Simulation summary

non-crystalline InGaZnO4 formed by cooling at 270 kelvin per picosecond, Zn atom (bonded to 4 O; 2.55 Å from the defect) at interstitial H (charge +1; as a hydroxyl; nearest metals Zn at 2.6 Å, Ga at 2.7 Å, In at 2.7 Å, Zn at 2.7 Å and Zn at 2.8 Å) by r²SCAN (remark: not checked against measurements; a learned potential made the glass; without the cell's charged background, about 0.2 eV higher per unit of positive charge; with the core hole its sign may differ) -> Zn 1s binding energy shift without final-state effects, relative to the Zn average in the defect-free film 0.33 eV, initial-state zinc 1s core-electron binding energy minus that of the same atom without the defect 0.20 eV
pair of neutral K and Co atoms in vacuum, for the lowest-energy unrestricted determinant found by scalar-relativistic r2SCAN -> net number of unpaired spins at a separation of 0.5 Å 2, net number of unpaired spins at a separation of 0.6 Å 0.00, net number of unpaired spins at a separation of 0.7 Å 0.00, net number of unpaired spins at a separation of 0.8 Å 0.00, net number of unpaired spins at a separation of 0.9 Å 0.00, net number of unpaired spins at a separation of 1 Å 0.00
tetragonal (P42/nmc) HfO2 with Gd on 12.5% of the cation sites, Si on 6.25% of the cation sites and compensating vacancies on 3.12% of the O sites, stress-free, one quasi-random Hf26Gd4Si2O62 cell by r2SCAN+rVV10 (remark: the tetragonal cell is distorted, and is tetragonal only on average) -> volume/cation 33.57 Å^3
clean W(110), tetrakis(dimethylamido)hafnium adsorbed on a full inhibitor layer of trimethoxy(phenyl)silane (bound by SiPh(OMe)3 → SiC9H13O3* + ½ H2; 1.3 per nm²), less one molecule per cell,, 1.48 nm² supercell, gas pressure 10 Pa by transition-state theory on rev-vdW-DF2//r2SCAN+rVV10 (remark: not checked against measurements; with estimated vibrations) -> log10 θeq of the intact molecule at 250 °C, neglecting reactions 0.0
clean Cu(111), reaction [C5H9O2]* + HfCp(NMe2)3 → NMe2* + [C5H9O2]Hf(C5H5)(NMe2)2* (HfCp(NMe2)3 = (cyclopentadienyl)tris(dimethylamido)hafnium) at a full inhibitor layer of pivalic acid (bound by tBuCOOH → C5H9O2* + ½ H2; 3.4 per nm²), cell footprint 1.48 nm² by rev-vdW-DF2//r2SCAN+rVV10 (remark: not checked against measurements; a surface atom is drawn up, over an unknown barrier) -> reaction energy with the products still adsorbed, referenced to the separated reactants -0.01 eV
low quartz (silica), vacancy–C complex (VSi–CSi), charge -3, spin 1/2, about C1 symmetry, nucleus: C with 3 O at 1.20 to 1.35 Å, part of the defect, 6.07 Å from the atom with the most spin by HSE06 (remark: HSE06, which gave the structure, may spread the hole too far) -> ¹³C isotropic hyperfine parameter a_iso 0.00 MHz, axial component b of the carbon-13 hyperfine tensor (A∥ = a + 2b) 0.06 MHz, Voronoi spin population of the atom 0.000 electrons
β-Si3N4(0001) with 6.0 NH2 and 6.0 NH per nm², C atom (in CH2O; bonded to 2 H and O, and to N of the surface) of reacted HCHO (turned into CH4NO (with NH2 from the slab, on Si)), coverage 0.67 per nm² by r2SCAN ΔSCF on r2SCAN+rVV10 geometries (remark: its lab check passed, but had no case like this; other products may be lower) -> C 1s binding energy (referenced to the vacuum level of the adsorbate-free surface, calibrated to one measured line) 291.40 eV
a-In–Ga–Zn–O with cation ratio In:Ga:Zn = 2:3:1, O atom (bonded to 2 Ga and 1 Zn; 3.14 Å from the defect) at interstitial H (charge +1; as a hydroxyl; nearest metals Ga at 2.4 Å, Ga at 2.7 Å, In at 2.7 Å, Zn at 2.8 Å and Ga at 2.9 Å) by r²SCAN (remark: such values missed their lab check; a learned potential made the glass) -> electric quadrupole coupling constant C_Q of the O-17 nucleus 5.65 MHz, EFG tensor asymmetry 0.30
gaseous GeH2Ph⁺, cation of: dihydrido(phenyl)germanium by ωB97M-V//ωB97X-D3(BJ) -> spin multiplicity of the ground state 1
[MoCl3(OH)(H2O)2](aq) + H⁺(aq) + Cl⁻(aq) = [MoCl4(H2O)2](aq) + H2O by ωB97M-V/C-PCM//B3LYP-D4 with no outer waters and a literature proton hydration energy (remark: not checked against measurements, and ωB97M-V/SMD's mean absolute error on binding constants is 8.1 log units) -> log10 equilibrium constant (25 °C) -5.4
Mo(110) + 14.3 S/nm² (adsorbed on the bare surface), reaction 1/2 S2(g) → S(surface), simulation cell with a 0.84 nm² cross-section parallel to the surface by RPBE//r2SCAN+rVV10 (remark: r2SCAN+rVV10 missed its lab check; a rebuilt layer, which a real surface needn't reach) -> average reaction energy from zero to this coverage -2.04 eV, coverage-averaged reaction energy, 10.7 nm⁻² → this coverage -0.62 eV
HfZrO4 (HZO) [No. 65], Mg at an interstitial site (Mg_i) by DD-RSH-CAM (remark: this charge state isn't settled) -> nearest-neighbour distance dNN of Mg (neighbour: O), charge +2 1.89 Å, nearest-neighbour distance dNN of Mg (neighbour: O), charge +1 1.89 Å, nearest-neighbour distance dNN of Mg (neighbour: O), charge -1 1.88 Å
Te-substituted InP (F-43m, 3.7% Te occupancy on the P site, 7.3×10²⁰ cm⁻³), periodically repeated neutral impurity, at the pure host's r2SCAN+rVV10 lattice constants, SOC not included by LAK on r2SCAN geometries (remark: the same calculation in HSE06 missed its lab check; the sampled k-points may miss some valleys) -> optical gap widening in a charged cell of the undoped host with as many extra electrons and a uniform positive background 0.917 eV, optical mass m_opt with the donors replaced by host atoms and jellium at the same free-electron count 0.302 m_0, unscreened free-carrier plasma energy of the undoped crystal with as many electrons and a uniform neutralising background 1.82 eV
gas-phase reaction HfI4 + cyclo[OSiH2OSiH2OSiH2OSiH2] → Hf(OSiH2OSiH2OSiH2OSiH2I)I3, second reactant: a molecular model of a siloxane ring of four Si; surface modeled: silica by PBE0-D3(BJ)//ωB97X-D3(BJ) (remark: not checked against measurements; another of the model's groups binds in the highest saddle, which may lie too low) -> ΔH‡ (298 K, singlet path, vs. separated reactants) 32.9 kJ mol⁻¹
gaseous SiH(NsBu2), name: (di-sec-butylamido)hydridosilicon by binary-encounter-Bethe (BEB) theory on Hartree-Fock orbitals with an ωB97M-V threshold (remark: not checked against measurements) -> total ionization cross section at an incident electron energy of 70 eV 26.5 Å², total ionization cross section at an incident electron energy of 100 eV 25.7 Å², total ionization cross section at an incident electron energy of 200 eV 20.2 Å², total ionization cross section at an incident electron energy of 500 eV 11.7 Å², total ionization cross section at an incident electron energy of 1000 eV 7.08 Å²
gaseous ZrCl4(CO), name: carbonyltetrachlorozirconium by ωB97X-D3(BJ) -> zero-point energy 0.334 eV, lowest harmonic vibrational wavenumber 53 cm-1, highest harmonic frequency 2299 cm-1